Simulation summary

r2SCAN gives Nb2CAs MAX phase [P63/mmc] a lowest zone-centre optic mode frequency (negative when imaginary) of 113.2 cm^-1.

r2SCAN gives In3ScAl2N6 [P31m] a bulk elastic modulus of 162 GPa.

PBEsol predicts that MgCdZn2Si2O8 [C2] (-1.5% biaxial strain in the (010) plane) has a V/N of 12.0 A^3/atom.

PBE predicts that Mg3Al2N4 [C2/c] (+3% biaxial strain in the (100) plane, other dimensions held) has an electron band mass of 0.24 m_0.

MACE-MPA-0 (machine-learned potential) gives InScTe3 [Cc] (remark: doubtful: it relaxed to a cell whose proportions differ from the given one's by over 8%) a G_Hill of 6.69 GPa, a VRH Young's modulus of 17.50 GPa, an isotropic Poisson ratio (VRH) of 0.308, a longitudinal sound speed in the polycrystalline material of 2.246 km/s, a transverse acoustic velocity v_T in polycrystalline form of 1.183 km/s and a Debye temperature Θ_D from the average sound velocity of 117.4 K.

GFN1-xTB (tight binding) predicts that SiGe [R-3m] (+1% biaxial strain in the (0001) plane, other dimensions held) has a strain energy E_s of 2.469 meV atom⁻¹ and an avg. in-plane stress (+ = tension) of 1.690 GPa.

PBEsol gives Sn3Sb5 [P4mm] a calculated electronic band gap of 0.00 eV.

PBE+D3 predicts that CuAu-type InGaAs2 has a V/N of 26.3 A^3/atom.